Computed values

Ti in P63/mmc, freestanding [10-10]-oriented nanowire, 0.42 nm in diameter,, periodic cell of 4 atoms, current parallel to the wire, at 300 K by DFT-r2SCAN (remark: not checked against measurements; magnetic here, unlike the bulk, perhaps spuriously; a lower magnetic state may have been missed) → ballistic electrical conductance for a chemical potential shift of -0.2 eV 3.67 G₀, ballistic electrical conductance for a chemical potential shift of -0.1 eV 3.30 G₀, ballistic electrical conductance for a chemical potential shift of +0.1 eV 2.99 G₀, ballistic electrical conductance for a chemical potential shift of +0.2 eV 2.92 G₀
tantalum silicide Ta2Si in I4/mcm, freestanding [100]-oriented nanowire, 0.45 nm in diameter,, 6 atoms per unit cell, composition Ta4Si2, T = 300 K, transport along the wire axis by DFT-r2SCAN (remark: not checked against measurements) → ballistic electrical conductance for a chemical potential shift of -0.2 eV 2.00 G₀, ballistic electrical conductance for a chemical potential shift of -0.1 eV 2.04 G₀, ballistic electrical conductance for a chemical potential shift of +0.1 eV 2.18 G₀, ballistic electrical conductance for a chemical potential shift of +0.2 eV 2.92 G₀